Calculated properties

When the aqueous cleavage of the Si-N bond of Si(OSiH3)(NH2)2-NHSiH3 (a cluster model of silicon oxynitride) by HO2⁻ (keeping its O-O bond) (3 further explicit waters, etchant at 1 mol/L, associative path) is calculated with PBE0-D3(BJ)/SMD//B3LYP-D4 (remark: this method missed its lab check; the change with temperature is unreliable; ωB97M-V's Si-N barriers are far below those from measured etch rates), the log10 of the Eyring rate per bond in s⁻¹ (80 °C, 1 mol/L of etchant) is 4.3.
We ran RPBE//r2SCAN+rVV10 on the ligand transfer O* + NbCl5 → O-NbCl4* + Cl*, which hands Cl to a top Y atom (originally bonded to 5 O) on clean (111) surface of bixbyite Y2O3 (in-plane supercell area: 1.94 nm2) (remark: not checked against measurements; a higher saddle may lie on the way; the ligand ends on another atom) and found that its activation barrier (from the adsorbed state) is 1.46 eV, its transition-state energy (relative to the separated reactants) is -0.83 eV and its reverse barrier is 1.87 eV.
We ran DD-RSH-CAM on a scandium atom occupying an aluminum lattice site (Sc_Al) in YAl3N4 in Cm (chemically ordered alloy, 2a site, 4 N neighbors, mean bond length 1.95 Å) (remark: this charge state isn't settled) and found that its distance from the Sc atom to its nearest neighbour, N (charge +2) is 2.05 Å, its displacement of the Sc atom from the lattice site (charge +2) is 0.62 Å, its distance from the Sc atom to its nearest neighbour, N (charge +1) is 2.02 Å, its displacement of the Sc atom from the lattice site (charge +1) is 0.16 Å, its distance from the Sc atom to its nearest neighbour, N (charge 0) is 2.03 Å and its displacement of the Sc atom from the lattice site (charge 0) is 0.13 Å.
When Sr-doped InGaZnO4 (R3m, 11.1% of Zn sites substituted, 1.4×10²¹ cm⁻³) (gallium and zinc occupying different crystal layers, neutral dopant superlattice, r2SCAN cell parameters of the undoped host, SOC excluded) is calculated with HSE06 on r2SCAN geometries (remark: not checked against measurements), the number of free carriers per dopant in the host's bands is 0.00, the computed band gap of the undoped host is 2.995 eV and the computed gap between the doped cell's filled and empty bands (at the sampled k-points) is 3.138 eV.
We ran rev-vdW-DF2 on the band of the O-H stretch of hydrogen-bonded OH bonded to Hf and Si (one mode per cell) at the reacting site before the step O-HfCl3* + iPrOH → O-HfCl2(OiPr)* + HCl (earlier: HfCl4 binds at O-H and loses Cl as HCl) on α-cristobalite SiO2(101) with 4.9 single silanols per nm² (1.6 nm² cell) (remark: such values missed their lab check in r2SCAN+rVV10) and found that its harmonic wavenumber is 3392 cm-1.
When a zirconium atom occupying a molybdenum lattice site (Zr_Mo) in Mo2C in Pbcn is calculated with optB86b-vdW on r2SCAN geometries (remark: not checked against measurements), the solution energy (against bulk Zr and bulk Mo) is -0.85 eV.
We ran ωB97M-V/SMD//B3LYP-D4 on the second transition state in the aqueous cleavage of the Ge-N bond of GeF3-NH2 (a cluster model of the oxidised surface of a nitride of Ge) by acid hydrolysis with H3O⁺ (3 further explicit waters, etchant at 1 mol/L, associative path; at this point: H transfer) and found that its Ge-N Wiberg bond order (bond to the leaving group) is 0.74, its intrinsic atomic orbital charge on the central Ge is 1.89 e and its intrinsic atomic orbital charge on the leaving N is -0.86 e.
We ran harmonic transition-state theory on r2SCAN+rVV10//rev-vdW-DF2 on Rh(CH2CHCH2)(CO)2* → Rh(CH2CHCH2)(CO)* + CO* on Al(CH3)-precovered (4.0 nm⁻²) Al/Rh-terminated RhAl(110) (periodic surface cell of 1.01 square nanometres) (remark: the same calculation in rev-vdW-DF2 missed its lab check on clean surfaces' barriers) and found that its log10 of the backward rate constant in s⁻¹ (300 °C, per site at unit coverages) is 3.4 and its log10 of the reaction probability per collision from the gas (300 °C, if the layer doesn't block it) is 0.0.
When non-polar orthorhombic (Pbcn) HfO2 with Sc on 9.38% of the cation sites and V on 9.38% of the cation sites (stress-free, one quasi-random Hf26Sc3V3O64 cell) is calculated with r2SCAN+rVV10, the volume per cation site is 35.61 Å³.
When Si_Ga near the Al2SiO5/GaN(0001) interface (3.5 Å inside GaN from interface 1, Al2SiO5/GaN on the (0001) Ga face) is calculated with hybrid DFT (HSE06) (remark: one site in one model; shallow levels aren't counted), the stable charge across the gap of GaN is 1 e.
We ran r2SCAN+rVV10 on the etch step (*Si)SiF3 + Br2(g) → *SiBr + SiBrF3(g) (Br2 breaking the last Si-Si back bond; once the site has reacted with 2 F2) on fluorine-passivated Si(100)-2×1 surface with one fluorine atom on each dimer atom (lateral cell size: 1.18 nm²) (remark: its k-points omit Γ, so the gap may be too wide; may include the relief of strain in an etched pit) and found that its highest occupied level of the slab (after the step, with any gaseous product gone, relative to vacuum) is -6.76 eV and its lowest unoccupied level of the slab (after the step, with any gaseous product gone, relative to vacuum) is -5.20 eV.
We ran DD-PBE0 on HSE06 geometries on a zinc atom occupying an aluminum lattice site adjacent to a magnesium atom occupying an aluminum lattice site (Zn_Al–Mg_Al) in corundum (Al2O3) (charge 0, spin 1, about C1 symmetry, nucleus: O with 3 Al at 1.87 to 2.00 Å and 1 Zn at 2.05 Å, 2.63 Å from the atom with the most spin) and found that its isotropic ¹⁷O hyperfine coupling a is -11.7 MHz, its axial ¹⁷O hyperfine coupling b (A∥ = a + 2b) is -13.4 MHz and its net spin on the atom (in its Voronoi cell) is 0.154 electrons.
We ran r2SCAN on HSE06 geometries on a silicon atom occupying a boron lattice site adjacent to an aluminum atom occupying a boron lattice site (Si_B–Al_B) in h-BN (at the measured lattice, charge 0, spin 1/2, about C1 symmetry, nucleus: N with 3 B at 1.44 to 1.45 Å, 3.76 Å from the atom with the most spin) (remark: in a test radical the isotropic part was over 25% off the all-electron value) and found that its isotropic ¹⁴N hyperfine coupling a is 3.10 MHz and its axial ¹⁴N hyperfine coupling b (A∥ = a + 2b) is 0.60 MHz.
When CO2* → CO* + O* on Ru(10-15) precovered with 8.9 × 10¹⁴ CO cm⁻² (periodic surface cell of 1.35 square nanometres) is calculated with RPBE//rev-vdW-DF2 (remark: the layer rearranges into a higher form than its reference, and a lower one may exist; the search may have missed a lower arrangement of the layer; any barrier to entering the layer is left out), the energy of the transition state relative to the gas-phase reactant is 1.72 eV.
When WSe2 (2H polytype, P63/mmc) containing 6.7×10²⁰ Os atoms per cm³ on 4.17% of its W lattice sites (bulk van der Waals crystal, ordered neutral dopants, lattice fixed at undoped-host r2SCAN+rVV10 values, mm2 (C2v) site, without spin-orbit coupling) is calculated with HSE06 on r2SCAN+rVV10 geometries (remark: not checked against measurements), the shift on doping of the lowest level into which the valence band edge splits is -0.103 eV, the spectral weight of the lowest level into which the valence band edge splits is 82 %, the shift on doping of the second-lowest level into which the valence band edge splits is 0.264 eV and the spectral weight of the second-lowest level into which the valence band edge splits is 14 %.
When a free-standing 0.42 nm thick (10-10) film of Ni2Al3 in P-3m1 (4 atomic layers, both faces Al-terminated) is calculated with PBEsol on rescaled r2SCAN geometries (remark: this method missed its lab check on elements' work functions), the work function is 4.16 eV.
When an O atom (bonded to 3 In and 1 Zn; 2.91 Å from the defect) at an O vacancy holding one H (charge +1; as H on metal; the missing O was bonded to 2 In and 1 Zn; nearest metals Zn at 1.9 Å, In at 2.2 Å, In at 2.6 Å, Zn at 2.7 Å and In at 3.3 Å) in amorphous InZnO_x (In/Zn = 5/1) is calculated with HSE06 on r2SCAN geometries (remark: such values missed their lab check; a learned potential made the glass; includes a lasting rearrangement of the glass), the quadrupole coupling C_Q of ¹⁷O is 4.81 MHz.
When N in an interstitial site at the Σ5 (210)[001] symmetric tilt grain boundary of fcc Cu (GB coverage: 1 N/(0.14 nm²), loading: tension along the GB normal, T: 0 K, lateral lattice: fixed, bicrystal: 30 sites, min. width: 3.6 Å, GB spacing: 12 Å) is calculated with RPBE (remark: not checked against measurements; the boundary with N gave way in part first, so it may depend much on the loading steps), the change in the ideal tensile strength from the clean boundary's is -17.1 %.
When 3C-SiC (F-43m) with S on 1.56% of the Si sites (7.6×10²⁰ cm⁻³) (periodic array of neutral dopants, at the undoped r2SCAN lattice, site symmetry -43m, no spin-orbit coupling) is calculated with LAK on r2SCAN geometries (remark: not checked against measurements; another form is close in energy, and other methods may prefer it), the Fermi level above the conduction band edge (undoped host with as many electrons in rigid bands) is 0.627 eV and the density of states at the Fermi level (undoped host with as many electrons in rigid bands) is 4e+21 per eV per cm³.
We ran r2SCAN on HSE06 geometries on Pd on Al's site in wurtzite AlN in P63mc (charge -1, spin 1, about Cs symmetry, nucleus: Al with 4 N at 1.89 to 1.91 Å, 4.94 Å from the atom with the most spin) and found that its quadrupole coupling eQVzz/h of ²⁷Al is 1.40 MHz and its net spin on the atom (in its Voronoi cell) is 0.005 electrons.
We ran binary-encounter-Bethe (BEB) theory on G0W0 levels//ωB97X-D3(BJ) on gaseous Hf(NMe2)3 (name: tris(dimethylamido)hafnium) (remark: not checked against measurements) and found that its total electron-impact ionization cross section at 8 eV is 0.878 Å², its total electron-impact ionization cross section at 10 eV is 2.36 Å², its total electron-impact ionization cross section at 12 eV is 4.06 Å², its total electron-impact ionization cross section at 15 eV is 7.24 Å², its total electron-impact ionization cross section at 20 eV is 14.1 Å² and its total electron-impact ionization cross section at 30 eV is 23.7 Å².
We ran hybrid DFT (HSE06) on a vanadium atom occupying a hafnium lattice site in monoclinic HfO2 in P2_1/c (charge 0, spin 1/2, about C1 symmetry, nucleus: O with 1 V at 1.95 Å and 2 Hf at 2.05 to 2.06 Å, 1.95 Å from the atom with the most spin) and found that its isotropic ¹⁷O hyperfine coupling a is 3.25 MHz, its axial ¹⁷O hyperfine coupling b (A∥ = a + 2b) is -3.45 MHz, its quadrupole coupling eQVzz/h of ¹⁷O is -2.58 MHz, its field-gradient asymmetry η is 0.69, its net spin on the atom (in its Voronoi cell) is -0.001 electrons and its net s spin on the atom (in its PAW sphere) is -0.001 electrons.
When Hf0.25Zr0.75O2 (polar orthorhombic Pca2₁) doped with Sr on 6.25% of the cation sublattice and charge-balanced by vacancies on 3.12% of O sites (unstressed, one Zr23Hf7Sr2O62 special quasi-random structure, single-domain, long axis labelled 1, positive 3 along the polarization relative to the fluorite parent phase) is calculated with r2SCAN+rVV10, the clamped-ion piezoelectric constant e33 is 0.55 C/m², the internal-strain part of the piezoelectric constant e33 is -2.09 C/m² and the clamped-ion elastic constant C33 is 405 GPa.
When F⁻ attack on a Si(GeH3)(SiH3)(OH)-GeH3 cluster representing SiGe with Si–Ge bond rupture in aqueous medium (3 extra explicit H2O, [etchant] = 1 M, associative pathway) is calculated with ωB97M-V/SMD//B3LYP-D4 (remark: this method missed its lab check; no saddle was found, so a constrained structure stands in for it), the electronic energy of the second transition state relative to the separated reactants (Si-Ge breaks) is -33.8 kJ/mol.
We ran DFT (r2SCAN) on an extra nickel atom in amorphous SiO2 with an OH content of one group per six Si atoms (charge: 0, configurational average over supercells) (remark: not checked against measurements; the glass is a bond-switching model; a lower path may be missing) and found that its barrier to migrate 10 Å from its lowest site is 2.09 eV.
We ran r2SCAN ΔSCF on HSE06 geometries on a Si atom (bonded to 4 Si at 2.36 to 2.63 Å; 2.1 Å from the defect's centre; 3.4 Å into the Si from the interface) at a Si vacancy (charge -1; spin moment 1 μB; 2.1 Å into the Si from the interface) in a stack of SiO2 on Si(001) under 1.5% biaxial tension (remark: atoms' shifts narrowly missed their lab check; one small model of the interface; the mean of any spin-split line; atoms move off their sites; the frozen core made Si's shifts 12% too large in test molecules) and found that its core-level Si 2p binding-energy shift (relative to the same atom without the defect) is -0.90 eV.
We ran HSE06 on r2SCAN geometries on silicon interstitial at the 90-degree Si-core basal-plane Shockley partial in SiC in P6_3mc (4H polytype, Burgers vector 1/3⟨1-100⟩, line along ⟨11-20⟩, glide plane (0001), core structure: glide set, with the single-period reconstruction, one defect per 12.3 Å of line) (remark: the same calculation in r2SCAN missed its lab check in Si; may include the metastable core's own relaxation) and found that its binding energy to the dislocation (positive if they attract, Fermi level at mid-gap, charge 0 at the core and +2 in the bulk) is 3.85 eV, its binding energy to the dislocation (positive if they attract, charge +2) is 3.60 eV and its binding energy to the dislocation (positive if they attract, charge 0) is 5.05 eV.
When a Ga atom (bonded to 4 O; 3.70 Å from the defect) at interstitial H (charge -1; as H on metal; nearest metals Zn at 1.6 Å, In at 2.3 Å, In at 2.6 Å, Zn at 3.7 Å and Ga at 3.7 Å) in amorphous InGaZnO_x (In/Ga/Zn molar ratio 3/1/1) is calculated with LAK on r2SCAN geometries (remark: such values missed their lab check; a learned potential made the glass; usually not the lowest form at this charge; includes a lasting rearrangement of the glass), the quadrupole coupling C_Q of ⁷¹Ga is -8.8 MHz.
When one Kr atom in vitreous GeSe2 (in the limiting constriction of one cell, whose centre lies 2.23 Å from the nearest atom of the undistorted network, shortest contact 3.14 Å for Kr···Se) is calculated with r2SCAN+rVV10 (remark: not checked against measurements; a learned potential made the glass), the barrier to permeation (highest point of the easiest path through the glass, relative to the free gas) is 1.14 eV and the zero-point correction to the barrier to permeation is 0.01 eV.
We ran ωB97X-D3(BJ) on the reactant complex of the gas-phase ligand exchange Rh(EtCp)(CO)2 + AlCl3 → RhCl(CO)2 + Al(EtCp)Cl2 (S = 0) and found that its Al-C distance (bond that the reaction forms) is 3.12 Å and its Al-C Mayer bond order (bond that the reaction forms) is 0.05.
When O2 adsorbed on the Rh(111) surface precovered with 3.0 × 10^14 PF3/cm² (periodic surface cell of 1.01 square nanometres) is calculated with rev-vdW-DF2, the shortest bond from adsorbate O to surface Rh is 1.97 Å and the O-O bond length within the adsorbate is 1.43 Å.
We ran DFT (r2SCAN) on a rhodium atom occupying an indium lattice site (Rh_In) in bixbyite In2O3 (In site with O coordination number 6 and average bond distance 2.18 Å, supercell moment 1 μB for charge +1, 0 μB for charge 0) and found that its mass-weighted displacement ΔQ between the charge states (+1/0) is 1.23 amu^½ Å and its largest displacement of an atom between the charge states (+1/0) is 0.09 Å.